Simulation summary

With RPBE, we obtain for a freestanding sheet of GeS (-0.75% biaxial strain in its plane) an electron affinity of 3.2 eV.

With DFT-LDA, we obtain for a freestanding sheet of MoTe<sub>2</sub> an electron affinity of 3.9 eV.

Calculations on a freestanding sheet of SnPtSe<sub>4</sub> with DFT (PBE) yield an electron affinity of 4.6 eV.

Calculations on a freestanding sheet of CrFeBr<sub>6</sub> with DFT (r2SCAN) yield an electron affinity of 5.9 eV.

With DFT (r2SCAN), we obtain for a freestanding sheet of YOBr an electron affinity of 2.1 eV.

Calculations on a freestanding sheet of AlSe (+1.5% uniaxial strain along a shortest lattice vector) with DFT (r2SCAN) yield an electron affinity of 3.4 eV.

Calculations on a freestanding sheet of GaS (-3% biaxial strain in its plane) with rev-vdW-DF2 yield an electron affinity of 3.7 eV.

Calculations on a freestanding sheet of Zn<sub>3</sub>CdBr<sub>8</sub> (on the lattice of Zn3CoBr8) with DFT (r2SCAN) yield an electron affinity of 3.2 eV.

With r²SCAN+rVV10, we obtain for a freestanding sheet of WSe<sub>2</sub> an electron affinity of 3.7 eV.

With rSCAN, we obtain for a sheet of GeSe (on the lattice of SnSe) an electron affinity of 3.8 eV.

Calculations on a freestanding sheet of WCrO<sub>6</sub> with DFT-LDA (remark: doubtful) yield an electron affinity of 8.4 eV.

With HSE06@PBE, we obtain for a freestanding sheet of Bi<sub>3</sub>SbSe<sub>6</sub> an electron affinity of 4.9 eV.

With HSE06@PBE, we obtain for a sheet of GeSb2S4 (+0.5% biaxial strain in its plane) (remark: doubtful) an electron affinity of 5.8 eV.

With PBE+D3(BJ)+SOC, we obtain for a freestanding sheet of InSe an electron affinity of 4.6 eV.

With hybrid DFT (HSE06), we obtain for a freestanding sheet of Cu<sub>2</sub>WS<sub>4</sub> (+2% uniaxial strain in its plane, at right angles to a shortest lattice vector) an electron affinity of 3.9 eV.

Calculations on a sheet of PbSnO2 with DFT-LDA yield an electron affinity of 2.5 eV.

With DFT (PBEsol), we obtain for a sheet of ZrSSe (remark: doubtful) an electron affinity of 5.2 eV.

With DFT (PBE), we obtain for a freestanding sheet of BiSbTe<sub>3</sub> an electron affinity of 4.5 eV.

Calculations on a freestanding sheet of Sc<sub>3</sub>In<sub>2</sub>GaSe<sub>6</sub>Te<sub>3</sub> with hybrid DFT (HSE06) (remark: doubtful: the step to a band edge, which was taken from another method's bands, may not hold here) yield an electron affinity of 5.2 eV.

With DFT-LDA, we obtain for a freestanding sheet of WSeTe (+2.4% biaxial strain in its plane) an electron affinity of 4.2 eV.

Calculations on a freestanding sheet of MgI<sub>2</sub> with DFT (PBEsol) yield an electron affinity of 2.8 eV.

Calculations on a freestanding sheet of GeBi<sub>2</sub>Te<sub>4</sub> (+1% uniaxial strain along a shortest lattice vector) with PBE0@PBE (remark: doubtful) yield an electron affinity of 3.9 eV.

With DFT (PBE), we obtain for a freestanding sheet of WMoSe<sub>4</sub> (+4.5% biaxial strain in its plane) an electron affinity of 4.2 eV.

With DFT (PBEsol), we obtain for a freestanding sheet of Sb<sub>4</sub>Se<sub>3</sub>Te<sub>3</sub> (-1.5% biaxial strain in its plane) an electron affinity of 4.7 eV.

With DFT (r2SCAN), we obtain for a freestanding sheet of GeSb<sub>2</sub>SeTe<sub>3</sub> (remark: doubtful) an electron affinity of 4.6 eV.

Calculations on a freestanding sheet of ZnAl<sub>2</sub>S<sub>4</sub> with DFT (PBEsol) yield an electron affinity of 3.6 eV.

Calculations on a freestanding sheet of WMoS<sub>2</sub>Te<sub>2</sub> with DFT-LDA (remark: doubtful) yield an electron affinity of 3.5 eV.

Calculations on a freestanding sheet of MoSe<sub>2</sub> (-1% biaxial strain in its plane) with DFT (PBEsol) yield an electron affinity of 3.8 eV.

With HSE03, we obtain for a freestanding sheet of Mg<sub>2</sub>SnBr<sub>6</sub> (-1.6% biaxial strain in its plane) an electron affinity of 3.2 eV.

Calculations on a freestanding sheet of ScGe<sub>2</sub>SbSe<sub>5</sub> (+3% biaxial strain in its plane) with hybrid DFT (HSE06) (remark: doubtful) yield an electron affinity of 4.5 eV.

With SCAN, we obtain for a freestanding sheet of SnSSe an electron affinity of 5.3 eV.

With optB88-vdW, we obtain for a sheet of WS2 an electron affinity of 4.1 eV.